Computed values

Within LDA, Ag5F3Cl2 (R-3m) (at 3 GPa) is found to have an electronic DOS in a window of about ±0.2 eV centered on the Fermi energy of 0.227 states/eV per atom.
cubic perovskite NiAgF3 was studied in r²SCAN (remark: doubtful), where its electronic DOS in a window of about ±0.2 eV centered on the Fermi energy equals 0.365 states/eV per atom, its Hill-averaged shear modulus G_H equals 29.38 GPa, its VRH-averaged elastic modulus E equals 81.02 GPa, its elastic stiffness constant C11 equals 170.2 GPa, its elastic stiffness constant C12 equals 81.75 GPa and its elastic stiffness constant C44 equals 22.22 GPa.
Within PBE, TaPbSe2 (P-6m2) is found to have an electronic DOS in a window of about ±0.2 eV centered on the Fermi energy of 0.442 states/eV per atom and a mean magnitude of the group velocity on the Fermi surface of 4.951 10⁵ m/s.
Sr2NbTiO6 (P4/mmm) (+2% uniaxial strain along [001], other dimensions held) was studied in PBE, where its electronic DOS in a window of about ±0.2 eV centered on the Fermi energy equals 0.209 states/eV per atom, its E(ε) − E(0) equals 4.839 meV per atom and its uniaxial stress (+ tensile, − compressive) equals 5.796 GPa.
Within WC, Au is found to have an electronic DOS in a window of about ±0.2 eV centered on the Fermi energy of 0.278 states/eV per atom and a mean magnitude of the group velocity on the Fermi surface of 13.49 10⁵ m/s.
Within LDA, Co (I4/mmm) is found to have an electronic DOS in a window of about ±0.2 eV centered on the Fermi energy of 1.406 states/eV per atom, a mean magnitude of the group velocity on the Fermi surface of 3.162 10⁵ m/s, a spin polarization P close to the Fermi level of -76.66 % and a largest local spin magnetic moment μ_spin of 1.633 Bohr magnetons. As measured, Co (phase not stated) has an ordered moment of 1.71 μB (for Co, net of 3d and 4s parts, neutron diffraction).
Within PBEsol, LaFePtGe2 (I-4m2) is found to have an electronic DOS in a window of about ±0.2 eV centered on the Fermi energy of 0.950 states/eV per atom, a spin polarization P close to the Fermi level of -39.66 % and a largest local spin magnetic moment μ_spin of 2.241 Bohr magnetons.
Within LDA+SOC, Ge2SbGaTe5 (P3m1) (+0.75% biaxial strain in the (0001) plane) is found to have an electronic DOS in a window of about ±0.2 eV centered on the Fermi energy of 0.317 states/eV per atom.
Ba2PVO6 (P4/mmm) was studied in r²SCAN, where its electronic DOS in a window of about ±0.2 eV centered on the Fermi energy equals 0.224 states/eV per atom, its spin polarization P close to the Fermi level equals 78.94 % and its largest local spin magnetic moment μ_spin equals 1.391 Bohr magnetons.
Within r²SCAN, SnSi4C3Ge2 (P3m1) is found to have an electronic DOS in a window of about ±0.2 eV centered on the Fermi energy of 0.124 states/eV per atom.
Within WC+SOC, Pt is found to have an electronic DOS in a window of about ±0.2 eV centered on the Fermi energy of 1.590 states/eV per atom and a mean magnitude of the group velocity on the Fermi surface of 4.038 10⁵ m/s.
V2Se5 (I4/mmm) (at 4 GPa) was studied in r²SCAN (remark: doubtful: the k-mesh, or the interpolation on it, may be too coarse), where its electronic DOS in a window of about ±0.2 eV centered on the Fermi energy equals 0.648 states/eV per atom.